formula & symmetry & functional & modulus of rigidity [GPa] & modulus of elasticity in tension [GPa] & Poisson's ratio ν & ρ [g cm⁻³] & bulk modulus B [GPa] & A^U \\
\hline
MgPt5Sn & P4/mmm & DFT (r2SCAN) & 71.5 & 190 & 0.33 & 15.6 & 184 & 0.47 \\
FeCoRhPt & I-4m2 & DFT (r2SCAN) & 90.6 & 238 & 0.31 & 12.8 & 206 & 1.7 \\
trigonal AgMoSbO$_6$ & P$\bar{3}$1c, #163 & DFT (r2SCAN) & 23.3 & 63.8 & 0.37 & 5.87 & 59.1 & 3.2 \\
monoclinic V$_3$Ni$_4$As$_4$ & Pm, #6 & DFT (r2SCAN) & 72.0 & 184 & 0.28 & 7.42 & 137 & 0.13 \\